We ran r2SCAN+rVV10 on a zero-bias junction of FE HfO2(001) (Pca2_1) with Ti-terminated TiN(111) on both sides (10 cation layers thick, TiN (NaCl structure) strained to the film's in-plane lattice, single-domain state, abrupt interfaces, polarization zero at cubic fluorite) (remark: the same calculation in HSE06 missed its lab check) and found that its n-type Schottky barrier with polarisation pointing away from the interface is 1.18 eV, its EC − EF at the interface that the polarisation points towards is 1.26 eV, its hole Schottky barrier height with polarization pointing away from the interface is 3.78 eV and its p-type SBH (polarization into the interface) is 3.71 eV.